the aqueous Si(OSiH3)2(OCH3)-OSiH3 + H3PO4 reaction (Si–O cleavage, SiO2 cluster model) (3 further explicit waters, etchant at 1 mol/L, an alternative to the lowest path found, associative path) was studied in r2SCAN-D4/SMD//B3LYP-D4 (remark: this method missed its lab check), where its ΔG‡ at 25 °C (maximum rise in G from the reactants or any prior minimum) equals 73.0 kJ/mol.
Within PBE0-D3(BJ)/SMD//B3LYP-D4, HCl-induced Sc–O bond scission in Sc(OH)2(H2O)-OSi(OH)3 (a cluster representing scandium silicate) in water (3 further explicit waters, etchant at 1 mol/L, its parts already together, a path on which the metal first binds the new group) (remark: this method missed its lab check; the metal has fewer neighbors than in many solids, so may react far more easily than its film; the metal may hold too few waters; ωB97M-V's barriers on metals are below measured ones; forms with a further bridge, which can be much lower, were left out) is found to have a ΔG‡ at 25 °C (maximum rise in G from the reactants or any prior minimum) of 50.1 kJ/mol and a log10 of the per-bond transition state theory rate in s⁻¹ at 25 °C with 1 M preformed etchant complex of 4.0.
the aqueous cleavage of the Si-O bond of SiH3-OH by water (helped by H3PO4) (3 further explicit waters, etchant at 1 mol/L, associative path) was studied in PBE0-D3(BJ)/SMD//B3LYP-D4 (remark: this method missed its lab check), where its ΔG‡ at 25 °C (maximum rise in G from the reactants or any prior minimum) equals 53.5 kJ/mol and its base-10 logarithm of the per-bond Eyring rate in s⁻¹ at 25 °C and an etchant concentration of 1 mol L⁻¹ equals 3.4.
the aqueous cleavage of the Sn-N bond of SnF3-NHSn(OH)3 (a cluster model of the oxidised surface of a nitride of Sn) by HCl (3 further explicit waters, etchant at 1 mol/L, its parts already together, a path on which the metal first binds the new group) was studied in ωB97M-V/SMD//B3LYP-D4 (remark: this method missed its lab check; rough, as its top isn't a saddle; the metal has fewer neighbors than in many solids, so may react far more easily than its film; the metal may hold too few waters; ωB97M-V's barriers on metals are below measured ones; forms with a further bridge, which can be much lower, were left out), where its ΔG‡ at 25 °C (maximum rise in G from the reactants or any prior minimum) equals 96.5 kJ/mol and its log10 of the per-bond transition state theory rate in s⁻¹ at 25 °C with 1 M preformed etchant complex equals -4.1.
Within r2SCAN-D4/SMD//B3LYP-D4, aqueous H2O2–F⁻ oxidation of the Si–H bond of SiH(GeH3)2–H as a molecular model of SiGe (3 further explicit waters, etchant at 1 mol/L, its parts already together, multistep oxidation) (remark: this method missed its lab check) is found to have a ΔG‡ at 25 °C (maximum rise in G from the reactants or any prior minimum) of 80.1 kJ/mol and a log10 of the per-bond transition state theory rate in s⁻¹ at 25 °C with 1 M preformed etchant complex of -1.2.
the aqueous cleavage of the Si-Sb bond of Si(OH)3-SbH2 (a cluster model of antimony-doped silicon) by F⁻ (3 further explicit waters, etchant at 1 mol/L, associative path) was studied in ωB97M-V/C-PCM//B3LYP-D4 (remark: this method missed its lab check), where its ΔG‡ at 25 °C (maximum rise in G from the reactants or any prior minimum) equals 36.9 kJ/mol and its base-10 logarithm of the per-bond Eyring rate in s⁻¹ at 25 °C and an etchant concentration of 1 mol L⁻¹ equals 6.3.
Within ωB97M-V/C-PCM//B3LYP-D4, the aqueous cleavage of the Ge-H bond of GeH2(GeH3)-H (a cluster model of germanium) by water (helped by NH3) (3 further explicit waters, etchant at 1 mol/L, direct path with no adduct) (remark: this method missed its lab check; ωB97M-V's barriers for Ge and SiGe are far above those from measured etch rates) is found to have a ΔG‡ at 25 °C (maximum rise in G from the reactants or any prior minimum) of 159.4 kJ/mol and a base-10 logarithm of the per-bond Eyring rate in s⁻¹ at 25 °C and an etchant concentration of 1 mol L⁻¹ of -15.1.
Within ωB97M-V/C-PCM//B3LYP-D4, the aqueous cleavage of the Si-N bond of Si(NH2)2(OH)-NHSiH3 (a cluster model of silicon nitride) by water (6 further explicit waters, in pure water, associative path) (remark: this method missed its lab check; ωB97M-V's Si-N barriers are far below those from measured etch rates) is found to have a ΔG‡ at 25 °C (maximum rise in G from the reactants or any prior minimum) of 57.7 kJ/mol and a log10 of the Eyring rate constant per bond (s⁻¹) in pure water at 25 °C of 2.7.
the hydrolysis of the Si-H bond of SiH2(GeH3)-H (a cluster model of SiGe) by water assisted by NH3 in aqueous solution (3 further explicit waters, etchant at 1 mol/L, associative path) was studied in ωB97M-V/C-PCM//B3LYP-D4 (remark: this method missed its lab check), where its ΔG‡ at 25 °C (maximum rise in G from the reactants or any prior minimum) equals 101.1 kJ/mol and its base-10 logarithm of the per-bond Eyring rate in s⁻¹ at 25 °C and an etchant concentration of 1 mol L⁻¹ equals -4.9.
the aqueous cleavage of the Si-Si bond of SiH(OH)-SiH2 in the ring SiH(OH)(SiH2)5 (a cluster model of amorphous silicon) by HF (3 further explicit waters, etchant at 1 mol/L, associative path) was studied in ωB97M-V/SMD//B3LYP-D4 (remark: this method missed its lab check), where its ΔG‡ at 25 °C (maximum rise in G from the reactants or any prior minimum) equals 76.8 kJ/mol, its base-10 logarithm of the per-bond Eyring rate in s⁻¹ at 25 °C and an etchant concentration of 1 mol L⁻¹ equals -0.7 and its log_10 of the per-bond second-order Eyring rate constant (M⁻¹ s⁻¹) at 25 °C in the dilute limit equals -0.7.
Within ωB97M-V/SMD//B3LYP-D4, aqueous etching of the B–O linkage of the cluster B(OH)F-OSi(OH)3, modelling borosilicate glass, by OH⁻ and N(CH3)4⁺ (3 further explicit waters, etchant at 1 mol/L, its parts already together, associative path) (remark: this method missed its lab check) is found to have a ΔG‡ at 25 °C (maximum rise in G from the reactants or any prior minimum) of 56.6 kJ/mol and a log10 of the per-bond transition state theory rate in s⁻¹ at 25 °C with 1 M preformed etchant complex of 2.9.
Within r2SCAN-D4/SMD//B3LYP-D4, the Si-O bond-breaking step in the wet etch of Si(CH3)(OH)2-OSi(OH)3 (low-k organosilicate glass cluster model) by aqueous HF with HCl (3 further explicit waters, etchant at 1 mol/L, its parts already together, associative path) (remark: this method missed its lab check) is found to have a ΔG‡ at 25 °C (maximum rise in G from the reactants or any prior minimum) of 41.0 kJ/mol and a log10 of the per-bond transition state theory rate in s⁻¹ at 25 °C with 1 M preformed etchant complex of 5.6.
Within ωB97M-V/C-PCM//B3LYP-D4, the aqueous cleavage of the Ge-O bond of Ge(OH)3-OSiH3 (a cluster model of SiGe's oxide) by H3PO4 (4 further explicit waters, etchant at 1 mol/L, associative path) (remark: this method missed its lab check) is found to have a ΔG‡ at 25 °C (maximum rise in G from the reactants or any prior minimum) of 52.2 kJ/mol and a base-10 logarithm of the per-bond Eyring rate in s⁻¹ at 25 °C and an etchant concentration of 1 mol L⁻¹ of 3.7.
the aqueous cleavage of the Si-O bond of SiF3-OSiH3 (a cluster model of SiO2) by HF2⁻ (4 further explicit waters, etchant at 1 mol/L, a second alternative to the lowest path found, associative path) was studied in ωB97M-V/C-PCM//B3LYP-D4 (remark: this method missed its lab check; rough, as a constrained structure stands in for a saddle), where its ΔG‡ at 25 °C (maximum rise in G from the reactants or any prior minimum) equals 32.2 kJ/mol.
Within LC-ωPBE-D3(BJ)/SMD//B3LYP-D4, the aqueous cleavage of the Ga-N bond of GaF2(H2O)-NHGa(OH)2(H2O) (a cluster model of GaN) by H2O2 (keeping its O-O bond) (3 further explicit waters, etchant at 1 mol/L, a path on which the metal first binds the new group) (remark: this method missed its lab check; the metal has fewer neighbors than in many solids, so may react far more easily than its film; the metal may hold too few waters; ωB97M-V's barriers on metals are below measured ones; forms with a further bridge, which can be much lower, were left out) is found to have a ΔG‡ at 25 °C (maximum rise in G from the reactants or any prior minimum) of 81.2 kJ/mol and a base-10 logarithm of the per-bond Eyring rate in s⁻¹ at 25 °C and an etchant concentration of 1 mol L⁻¹ of -1.4.
Within r2SCAN-D4/SMD//B3LYP-D4, Si–N bond cleavage in Si(CH2SiH3)(OH)2-NHSiH3 (SiCN cluster model) by HF with H3PO4 in aqueous solution (3 further explicit waters, etchant at 1 mol/L, its parts already together, associative path) (remark: this method missed its lab check; ωB97M-V's Si-N barriers are far below those from measured etch rates) is found to have a ΔG‡ at 25 °C (maximum rise in G from the reactants or any prior minimum) of 38.8 kJ/mol and a log10 of the per-bond transition state theory rate in s⁻¹ at 25 °C with 1 M preformed etchant complex of 6.0.
wet-etch cleavage of the Si–P bond of Si(OH)3–PH2 (Si:P cluster model) by OH⁻(aq) (3 further explicit waters, etchant at 1 mol/L, associative path) was studied in r2SCAN-D4/SMD//B3LYP-D4 (remark: this method missed its lab check), where its ΔG‡ at 25 °C (maximum rise in G from the reactants or any prior minimum) equals 55.4 kJ/mol and its base-10 logarithm of the per-bond Eyring rate in s⁻¹ at 25 °C and an etchant concentration of 1 mol L⁻¹ equals 3.1.
the wet-etch step in which aqueous HF2⁻ breaks the Si-O bond of the SiO2 cluster model SiF3-OSi(OH)3 (1 further explicit water, etchant at 1 mol/L, associative path) was studied in DLPNO-CCSD(T)/CBS//B3LYP-D4 plus ωB97M-V/SMD solvation (remark: this method missed its lab check; with so few waters the barrier may be far off), where its ΔG‡ at 25 °C (maximum rise in G from the reactants or any prior minimum) equals 41.3 kJ/mol and its base-10 logarithm of the per-bond Eyring rate in s⁻¹ at 25 °C and an etchant concentration of 1 mol L⁻¹ equals 5.5.
the aqueous Ge(OH)3-OGe(OH)3 + H3PO4 reaction (Ge–O cleavage, GeO2 cluster model) (1 further explicit water, etchant at 1 mol/L, an alternative to the lowest path found, associative path) was studied in r2SCAN-D4/SMD//B3LYP-D4 (remark: this method missed its lab check), where its ΔG‡ at 25 °C (maximum rise in G from the reactants or any prior minimum) equals 37.7 kJ/mol.
Within ωB97M-V/C-PCM//B3LYP-D4, the aqueous cleavage of the Si-O bond of Si(OH)3-OTi(OH)3 (a cluster model of a silicate of Ti) by H3PO4 (3 further explicit waters, etchant at 1 mol/L, associative path) (remark: this method missed its lab check; the metal has fewer neighbors than in many solids, so may react far more easily than its film; the metal may hold too few waters; forms with a further bridge, which can be much lower, were left out) is found to have a ΔG‡ at 25 °C (maximum rise in G from the reactants or any prior minimum) of 65.8 kJ/mol and a base-10 logarithm of the per-bond Eyring rate in s⁻¹ at 25 °C and an etchant concentration of 1 mol L⁻¹ of 1.3.
Within LC-ωPBE-D3(BJ)/SMD//B3LYP-D4, the aqueous cleavage of the Si-O bond of Si(OSiH3)F2-OSiH3 (a cluster model of SiO2) by acid hydrolysis with H3O⁺ (6 further explicit waters, etchant at 1 mol/L, associative path) (remark: this method missed its lab check; probably too high, as the hydronium must stay beside the bond) is found to have a ΔG‡ at 25 °C (maximum rise in G from the reactants or any prior minimum) of 62.7 kJ/mol and a base-10 logarithm of the per-bond Eyring rate in s⁻¹ at 25 °C and an etchant concentration of 1 mol L⁻¹ of 1.8.
the aqueous cleavage of the Si-C bond of Si(CH3)(OH)2-CH3 (a cluster model of a low-k organosilicate) by acid hydrolysis with H3O⁺ (3 further explicit waters, etchant at 1 mol/L, an alternative to the lowest path found, direct path with no adduct) was studied in ωB97M-V/C-PCM//B3LYP-D4 (remark: this method missed its lab check; probably too high, as the hydronium must stay beside the bond), where its ΔG‡ at 25 °C (maximum rise in G from the reactants or any prior minimum) equals 173.0 kJ/mol.
the O-O-bond-conserving cleavage of the Si-N bond of SiF3-N(SiH3)2 by H2O2 in water (cluster model of silicon nitride) (3 further explicit waters, etchant at 1 mol/L, an alternative to the lowest path found, associative path) was studied in ωB97M-V/C-PCM//B3LYP-D4 (remark: this method missed its lab check; ωB97M-V's Si-N barriers are far below those from measured etch rates), where its ΔG‡ at 25 °C (maximum rise in G from the reactants or any prior minimum) equals 65.8 kJ/mol.
Si-C bond cleavage of the SiF3-CH2Cl cluster by the OH⁻ anion in aqueous solution (pristine or plasma-exposed low-k film model) (3 further explicit waters, etchant at 1 mol/L, associative path) was studied in DLPNO-CCSD(T)/CBS//B3LYP-D4 plus ωB97M-V/SMD solvation (remark: this method missed its lab check), where its ΔG‡ at 25 °C (maximum rise in G from the reactants or any prior minimum) equals 134.5 kJ/mol and its base-10 logarithm of the per-bond Eyring rate in s⁻¹ at 25 °C and an etchant concentration of 1 mol L⁻¹ equals -10.8.